Calculated properties

- a shorted capacitor of wurtzite Ga0.67Sc0.33N (0001) between Rh-ended RhAl(001) electrodes, 8 cation planes thick, ordered alloy with zigzag chains of the rarer cation, CsCl-type RhAl strained to fit the film, abrupt single-domain model, at the interface that the polarization points away from: r²SCAN+rVV10 (remark: not checked against measurements) areal density of contacts from the film's Sc to the electrode's Rh 10.6 per nm², shortest length of contacts from the film's Sc to the electrode's Rh 2.76 Å, mean length of contacts from the film's Sc to the electrode's Rh 3.15 Å